Crystal & Case & Functional & Remark & net growth per cycle (GPC) of Hf at 300 °C [atoms/nm²] & net growth per cycle (GPC) of Si at 300 °C [atoms/nm²] \\
\hline
thermal ALD of HfSi on Si-terminated HfSi(210) (axes b < c < a) from Hf(CH3O)(MeCp)2(CH3), then Si2Cl6, then H2 & doses: 10 Pa for 2 s then 100 Pa for 10 s then 100 Pa for 10 s, with 5 s purges & a mean-field microkinetic model on r²SCAN+rVV10//rev-vdW-DF2 (worse than guessing on published processes) & this model missed its lab check; the model has no sink for the precursor's carbon, so any that stays limits growth; some by-products' volatility is assumed; no growth of HfSi, with solid HfO2 favoured; that may be false, as this functional puts deposition too far uphill; not yet steady & 0.00 & 0.00 \\